First-principles data

Mg2Cd3S4Se (#44), substitutional tellurium impurity at the sulfur site (TeS) (site 2 of 4), 1 of 20 replaced
functional: PBEsol
substitutional energy: 0.7 eV

Co7Ni2 (#162), neutral cobalt vacancy defect (VCo) (next to 6 Co and 6 Ni), simulation box of 27 atoms
functional: PBEsol
density of electronic states g(E) within roughly 0.4 eV on either side of the Fermi level: 1.148 states/eV per atom
electron spin polarization in an energy window around EF: -61.96 %
net spin magnetic moment per cell: 36.91 μ_B
maximum atom-resolved spin moment: 1.737 μ_B

Bi2Sn3As6 (#8), substitutional aluminum impurity at the tin site (AlSn) (site 1 of 3), 1 of 9 replaced
functional: HSE06
density of electronic states g(E) within roughly 0.4 eV on either side of the Fermi level: 0.194 states/eV per atom

Pd12GaSb3 (#123), neutral gallium antisite on the palladium site (GaPd) (site 1 of 5), 32 atoms per supercell, pure elements as reference
functional: r2SCAN
defect formation energy: -0.1 eV

ScCuGe (#157), substitutional aluminum impurity at the germanium site (AlGe) (next to 3 Cu and 6 Sc), 1 of 9 replaced
functional: HSE06
density of electronic states g(E) within roughly 0.4 eV on either side of the Fermi level: 0.200 states/eV per atom

MgPbSnS3 (P3m1), (11-20) surface, 9.9 Å film
functional: HSE06
calculated minimum direct band gap: 1.147 eV

Cd4HgS2Se3 (#8)
functional: r2SCAN
harmonic average of the effective mass of holes over crystal directions: 0.219 m_e

Co3NiSe7S (#8)
functional: HSE06
remark: doubtful: it includes the strain energy of another functional's geometry
E_form: -0.3 eV/atom

CsAlTe2 (#140)
functional: r2SCAN
E_form: -1.0 eV/atom

Hf3Zr3CoAlIn (#174)
functional: PBEsol
density of electronic states g(E) within roughly 0.4 eV on either side of the Fermi level: 1.005 states/eV per atom
mixing energy relative to Hf3Zr3CoIn2 and Hf3Zr3CoAl2 in the P-62m structure: 0.154 meV per atom

Ta2Nb4CN5 (#12)
functional: PBEsol
density of electronic states g(E) within roughly 0.4 eV on either side of the Fermi level: 0.281 states/eV per atom
Hill-averaged shear modulus GH: 211.1 GPa
Young's modulus E in the Hill approximation: 526.0 GPa
VRH Poisson's ratio: 0.245
polycrystalline P-wave velocity: 7.634 km/s
polycrystalline transverse sound velocity: 4.434 km/s

Ti2AlC MAX phase, substitutional iridium impurity at the aluminum site (IrAl), 25% Ir-doped
functional: r²SCAN+SOC
density of electronic states g(E) within roughly 0.4 eV on either side of the Fermi level: 0.449 states/eV per atom

TaIr5 (#65), (010)-oriented surface, d_slab = 11.6 Å
functional: r2SCAN
density of electronic states g(E) within roughly 0.2 eV on either side of the Fermi level: 0.862 states/eV per atom

La5Si3O (P63/mcm), N substituting for O, 1 in 4
functional: SevenNet-l3i5 (machine-learned potential)
substitutional energy: 3.1 eV

MoNi5 (#216), substitutional rhenium impurity at the molybdenum site (ReMo), 1 of 4 replaced
functional: HSE06
remark: doubtful: it includes the strain energy of another functional's geometry
substitutional energy: 0.9 eV

InAl3P3Sb (#160)
functional: PBEsol
bulk modulus: 71 GPa